{"formula": "TiCo6Al", "sg": "P4/mmm", "xc": "r²SCAN", "absorption of a small sphere in water (400 to 700 nm) [μm²/μm³]": 12, "absorption of a small sphere in water (700 to 1350 nm) [μm²/μm³]": 3.4}
{"formula": "MnB2", "sg": "Immm", "xc": "r²SCAN", "absorption of a small sphere in water (400 to 700 nm) [μm²/μm³]": 8.7, "absorption of a small sphere in water (700 to 1350 nm) [μm²/μm³]": 3.8}
{"formula": "LiSrGe2", "sg": "Pnma", "xc": "r²SCAN", "absorption of a small sphere in water (400 to 700 nm) [μm²/μm³]": 11, "absorption of a small sphere in water (700 to 1350 nm) [μm²/μm³]": 8.9}
{"formula": "Zr3Rh5", "sg": "Cmcm", "xc": "r²SCAN", "absorption of a small sphere in water (400 to 700 nm) [μm²/μm³]": 10, "absorption of a small sphere in water (700 to 1350 nm) [μm²/μm³]": 3.9}
{"formula": "MgNi2Al9", "sg": "I41/amd", "xc": "r²SCAN", "absorption of a small sphere in water (400 to 700 nm) [μm²/μm³]": 9.9, "absorption of a small sphere in water (700 to 1350 nm) [μm²/μm³]": 2.3}
{"formula": "Ca6Si5N2", "sg": "Pmmn", "xc": "r²SCAN", "absorption of a small sphere in water (400 to 700 nm) [μm²/μm³]": 9.7, "absorption of a small sphere in water (700 to 1350 nm) [μm²/μm³]": 4.8}
{"formula": "Rh2AuAl3", "sg": "P4/mmm", "xc": "r²SCAN", "absorption of a small sphere in water (400 to 700 nm) [μm²/μm³]": 23, "absorption of a small sphere in water (700 to 1350 nm) [μm²/μm³]": 4.7}
{"formula": "Sr4Ir3C5", "sg": "C2/m", "xc": "r²SCAN", "absorption of a small sphere in water (400 to 700 nm) [μm²/μm³]": 17, "absorption of a small sphere in water (700 to 1350 nm) [μm²/μm³]": 8.2}
{"formula": "CuAu4Zn2Ge", "sg": "R-3m", "xc": "r²SCAN", "absorption of a small sphere in water (400 to 700 nm) [μm²/μm³]": 13, "absorption of a small sphere in water (700 to 1350 nm) [μm²/μm³]": 3.1}
{"formula": "Nb3Mo3SnSi", "sg": "R3", "xc": "r²SCAN", "absorption of a small sphere in water (400 to 700 nm) [μm²/μm³]": 9.3, "absorption of a small sphere in water (700 to 1350 nm) [μm²/μm³]": 3.4}
{"formula": "AgAuZn3", "sg": "Pnma", "xc": "r²SCAN", "absorption of a small sphere in water (400 to 700 nm) [μm²/μm³]": 13, "absorption of a small sphere in water (700 to 1350 nm) [μm²/μm³]": 2.1}
{"formula": "Ba2NiIrGa6", "sg": "R-3m", "xc": "r²SCAN", "absorption of a small sphere in water (400 to 700 nm) [μm²/μm³]": 14, "absorption of a small sphere in water (700 to 1350 nm) [μm²/μm³]": 4.8}
{"formula": "Mg3AuZn2", "sg": "P4/mmm", "xc": "r²SCAN", "absorption of a small sphere in water (400 to 700 nm) [μm²/μm³]": 7.8, "absorption of a small sphere in water (700 to 1350 nm) [μm²/μm³]": 1.3}
{"formula": "YPdCuSn", "sg": "F-43m", "xc": "r²SCAN", "absorption of a small sphere in water (400 to 700 nm) [μm²/μm³]": 21, "absorption of a small sphere in water (700 to 1350 nm) [μm²/μm³]": 4.4}
{"formula": "HfRh4Zn3", "sg": "P4/mmm", "xc": "r²SCAN", "absorption of a small sphere in water (400 to 700 nm) [μm²/μm³]": 13, "absorption of a small sphere in water (700 to 1350 nm) [μm²/μm³]": 6.0}
{"formula": "BaSc2Pt9", "sg": "R-3m", "xc": "r²SCAN", "absorption of a small sphere in water (400 to 700 nm) [μm²/μm³]": 13, "absorption of a small sphere in water (700 to 1350 nm) [μm²/μm³]": 3.7}
{"formula": "Sc3N2S", "sg": "P-3m1", "xc": "r²SCAN", "absorption of a small sphere in water (400 to 700 nm) [μm²/μm³]": 12, "absorption of a small sphere in water (700 to 1350 nm) [μm²/μm³]": 19}
{"formula": "BaSrPt4", "sg": "F-43m", "xc": "r²SCAN", "absorption of a small sphere in water (400 to 700 nm) [μm²/μm³]": 20, "absorption of a small sphere in water (700 to 1350 nm) [μm²/μm³]": 4.9}
{"formula": "Ti4PdN2", "sg": "Cmcm", "xc": "r²SCAN", "absorption of a small sphere in water (400 to 700 nm) [μm²/μm³]": 17, "absorption of a small sphere in water (700 to 1350 nm) [μm²/μm³]": 4.9}
{"formula": "LaGaAl2", "sg": "Cmcm", "xc": "r²SCAN", "absorption of a small sphere in water (400 to 700 nm) [μm²/μm³]": 13, "absorption of a small sphere in water (700 to 1350 nm) [μm²/μm³]": 3.4}
{"formula": "NbPS", "sg": "Immm", "xc": "r²SCAN", "absorption of a small sphere in water (400 to 700 nm) [μm²/μm³]": 8.7, "absorption of a small sphere in water (700 to 1350 nm) [μm²/μm³]": 4.3}
{"formula": "NiPdZn6", "sg": "P4/mmm", "xc": "r²SCAN", "absorption of a small sphere in water (400 to 700 nm) [μm²/μm³]": 20, "absorption of a small sphere in water (700 to 1350 nm) [μm²/μm³]": 3.6}
{"formula": "CaPd3Ga5", "sg": "Cmcm", "xc": "r²SCAN", "absorption of a small sphere in water (400 to 700 nm) [μm²/μm³]": 21, "absorption of a small sphere in water (700 to 1350 nm) [μm²/μm³]": 4.1}
{"formula": "Mg3Ag2Zn2P4", "sg": "P-3m1", "xc": "r²SCAN", "absorption of a small sphere in water (400 to 700 nm) [μm²/μm³]": 5.6, "absorption of a small sphere in water (700 to 1350 nm) [μm²/μm³]": 1.4}
{"formula": "SrCoN", "sg": "P42/mmc", "xc": "r²SCAN", "absorption of a small sphere in water (400 to 700 nm) [μm²/μm³]": 17, "absorption of a small sphere in water (700 to 1350 nm) [μm²/μm³]": 5.5}
{"formula": "TiNiCuZn", "sg": "F-43m", "xc": "r²SCAN", "absorption of a small sphere in water (400 to 700 nm) [μm²/μm³]": 14, "absorption of a small sphere in water (700 to 1350 nm) [μm²/μm³]": 7.1}
{"formula": "Y2Pt3GaSi4", "sg": "P-4m2", "xc": "r²SCAN", "absorption of a small sphere in water (400 to 700 nm) [μm²/μm³]": 15, "absorption of a small sphere in water (700 to 1350 nm) [μm²/μm³]": 7.6}
{"formula": "Sc6ZnAs2", "sg": "P-62m", "xc": "r²SCAN", "absorption of a small sphere in water (400 to 700 nm) [μm²/μm³]": 19, "absorption of a small sphere in water (700 to 1350 nm) [μm²/μm³]": 5.0}
{"formula": "FeCo5", "sg": "Cmmm", "xc": "r²SCAN", "absorption of a small sphere in water (400 to 700 nm) [μm²/μm³]": 15, "absorption of a small sphere in water (700 to 1350 nm) [μm²/μm³]": 5.0}
{"formula": "AgZn6Ga2", "sg": "Immm", "xc": "r²SCAN", "absorption of a small sphere in water (400 to 700 nm) [μm²/μm³]": 7.8, "absorption of a small sphere in water (700 to 1350 nm) [μm²/μm³]": 3.3}
{"formula": "Sr2AlGe", "sg": "P21/m", "xc": "r²SCAN", "absorption of a small sphere in water (400 to 700 nm) [μm²/μm³]": 16, "absorption of a small sphere in water (700 to 1350 nm) [μm²/μm³]": 5.2}
{"formula": "La6RhSe5", "sg": "C2/m", "xc": "r2SCAN+rVV10", "absorption of a small sphere in water (400 to 700 nm) [μm²/μm³]": 17, "absorption of a small sphere in water (700 to 1350 nm) [μm²/μm³]": 15}